First-principles data

Task: estimate the DFT (r2SCAN) result for the hydrogen–silicon complex (H_i–Si_Hf) in m-hafnium(IV) oxide (net charge -1 e).
Answer: Bader charge of O (one atom 3.7 Å from the defect's centre) -1.28 e, Bader charge of O (one atom 3.8 Å from the defect's centre) -1.36 e and Bader charge of O (one atom 4.3 Å from the defect's centre) -1.29 e

Q: What does DFT (r2SCAN) give for an O atom (bonded to 3 Hf at 2.05 to 2.19 Å and 1 La at 2.55 Å; bonded to the added La; 4.2 Å into the monoclinic HfO2(001) from the electrode's outer plane) at La on Hf's site (2.8 Å into the monoclinic HfO2(001) from the electrode's outer plane) in a stack of monoclinic HfO2(001) between Ti3AlC(001) electrodes (remark: one small model of the interface; the stack's own moments are left out)?
A: The Bader charge of O (ground state) is -1.36 e and the gain of electrons on the atom with a core hole (in the bands within about 1 eV of the Fermi level) is 0.00.

Q: What does r²SCAN on r²SCAN+rVV10 geometries give for an O atom (bonded to C, and to Si of the surface) of intact adsorbed butanal on dried a-SiO2 with strained, exposed Si atoms and 1.4 free OH groups per nm² (coverage 0.69 × 10¹⁴ cm⁻²) (remark: one small patch, and a learned potential made the glass; the surface is metastable, as it has a lower form; at best metastable, as a reacted form is lower)?
A: The Bader charge of O (ground state) is -1.26 e.

Q: What does DFT (r2SCAN) give for tin on the lanthanum site in hexagonal lanthanum sesquioxide (net charge -1 e)?
A: The Bader charge of O (one atom 2.2 Å from the defect's centre) is -1.37 e, the Bader charge of O (mean over 3 atoms 2.3 Å from the defect's centre) is -1.37 e, the Bader charge of O (one atom 3.1 Å from the defect's centre) is -1.41 e, the Bader charge of O (mean over 2 atoms 3.2 Å from the defect's centre) is -1.41 e, the Bader charge of La (mean over 3 atoms 3.7 Å from the defect's centre) is 2.08 e and the Bader charge of O (one atom 3.8 Å from the defect's centre) is -1.37 e.

Task: estimate the r²SCAN on r²SCAN+rVV10 geometries result for an O atom (in C7H5CoO2; bonded to C, and to Si of the surface) of reacted CoCp(CO)2 (inserted into a surface Si-Si bond) on 2×1-reconstructed Si(100) slab with both atoms of every dimer singly F-terminated (coverage 0.85 × 10¹⁴ cm⁻²) (remark: other products may be lower).
Answer: Bader charge of O (ground state) -1.41 e, Bader charge of O (with the core hole, counting its charge) -0.85 e and adsorbate's gain of Bader electrons with the core hole (which overstates the charge transfer) 0.27

Task: estimate the r²SCAN on r²SCAN+rVV10 geometries result for a surface O atom (bonded to H and 2 Al; donating an H bond to O; 2.5 Å below the adsorbate-free surface's top heavy atom) beside intact adsorbed SiF2 on amorphous Al2O3 with 7.2 OH groups/nm² (coverage 0.90 × 10¹⁴ cm⁻²) (remark: one small patch, and a learned potential made the glass; the surface is metastable, as it has a lower form; a bond of the surface opens).
Answer: Bader charge of O (ground state) -1.57 e and Bader charge of O (with the core hole, counting its charge) -0.92 e

Task: estimate the DFT (r2SCAN) result for the tin–magnesium complex (Sn_Ga–Mg_Zn) in indium gallium zinc oxide [P2/m] (net charge +1, row-wise ordering of Ga and Zn atoms).
Answer: Bader charge of O (one atom 1.0 Å from the defect's centre) -1.35 e, Bader charge of O (mean over 2 atoms 2.6 Å from the defect's centre, the lower in value of 2 sorts there) -1.36 e, Bader charge of O (mean over 2 atoms 2.6 Å from the defect's centre, the higher in value of 2 sorts there) -1.29 e, Bader charge of O (one atom 2.7 Å from the defect's centre) -1.30 e, Bader charge of Zn (one atom 2.8 Å from the defect's centre) 1.32 e and Bader charge of O (one atom 2.8 Å from the defect's centre) -1.34 e

Task: estimate the DFT (r2SCAN) result for B on Be's site in wurtzite BeO [P63mc] (charge +1).
Answer: Bader charge of O (mean over 4 atoms 1.5 Å from the defect's centre) -1.69 e and Bader charge of Be (mean over 11 atoms 2.7 Å from the defect's centre) 1.72 e

Task: estimate the r²SCAN on r²SCAN+rVV10 geometries result for an O atom (bonded to H and C) of intact adsorbed tBuCOOH on bare Ru(0001) (coverage 0.99 per nm²).
Answer: Bader charge of O (ground state) -1.22 e, Bader charge of O (with the core hole, counting its charge) -0.81 e and adsorbate's gain of Bader electrons with the core hole (which overstates the charge transfer) 0.62

Task: estimate the DFT (r2SCAN) result for the vacancy–fluorine complex (V_O–F_O) in ordered Hf0.5Zr0.5O2 [Pc] (polar orthorhombic phase, alternating Hf and Zr (001) layers, charge state -3, one O site coordinated by 2 Hf (2.04–2.13 Å) and 1 Zr (2.17 Å), the other by 2 Zr (2.04–2.16 Å) and 1 Hf (2.13 Å)).
Answer: Bader charge of O (one atom 3.2 Å from the defect's centre) -1.37 e, Bader charge of O (one atom 3.3 Å from the defect's centre) -1.30 e, Bader charge of Hf (one atom 3.4 Å from the defect's centre) 2.66 e, Bader charge of O (one atom 3.4 Å from the defect's centre) -1.35 e, Bader charge of O (mean over 2 atoms 3.5 Å from the defect's centre) -1.33 e and Bader charge of Hf (one atom 3.5 Å from the defect's centre) 1.88 e

Q: What does DFT (r2SCAN) give for the oxygen–oxygen complex (O_F–O_F) in fluorite calcium difluoride (charge 0, atom: O with 1 O at 1.54 Å and 4 Ca at 2.26 to 2.66 Å, part of the defect)?
A: The Bader charge of O (ground state) is -0.79 e.

Task: estimate the DFT (r2SCAN) result for a vacancy of O next to interstitial H in monoclinic ZrO2 [P21/c] (charge +1, on the O site with 3 Zr at 2.05 to 2.16 Å, atom: O with 4 Zr at 2.14 to 2.33 Å, 2.4 Å from the defect) (remark: the H fills the vacancy).
Answer: Bader charge of O (ground state) -1.36 e and change in the Bader charge of O (from the perfect crystal) 0.00 e

Task: estimate the r²SCAN on r²SCAN+rVV10 geometries result for a surface O atom (bonded to 3 Mo, and to Hf of the adsorbate; 0.2 Å above the adsorbate-free surface's top heavy atom; one of 2 alike) beside intact adsorbed HfI4 on half-monolayer (2×1) phase of O in triply coordinated sites on Mo(110) (coverage 0.89 × 10¹⁴ cm⁻²).
Answer: Bader charge of O (ground state) -1.22 e, Bader charge of O (with the core hole, counting its charge) -0.81 e and range of the initial-state O 1s shifts over the like atoms (highest less lowest) 0.20 eV

Task: estimate the r²SCAN on r²SCAN+rVV10 geometries result for a surface O atom (bonded to 3 Ti; 0.1 Å below the adsorbate-free surface's top heavy atom) beside reacted atomic H (turned into H2 (with H from the slab, with no bond to the surface)) on TiN(111), with a full layer of O in the places of the next N, and H on one O in three (coverage 1.08 per nm²) (remark: an idealized termination; other products may be lower).
Answer: Bader charge of O (ground state) -1.19 e and Bader charge of O (with the core hole, counting its charge) -0.79 e

Q: What does DFT (r2SCAN) give for interstitial O in CuAl2 [I4/mcm] (θ phase structure, 96-site supercell) (remark: leaves out electrons at density maxima between the atoms)?
A: The Bader charge of O is -1.82 e.

Q: What does r²SCAN on r²SCAN+rVV10 geometries give for a surface O atom (bonded to Ir, and to C and Al of the adsorbate; 0.9 Å above the adsorbate-free surface's top heavy atom) beside reacted AlEt3 (split into C4H10Al (on Ir and O) and C2H5 (on O)) on O-covered Ir(111) (0.25 ML, fcc sites, 2×2) (coverage 0.98 × 10¹⁴ cm⁻²) (remark: other products may be lower)?
A: The Bader charge of O (ground state) is -1.27 e and the Bader charge of O (with the core hole, counting its charge) is -0.79 e.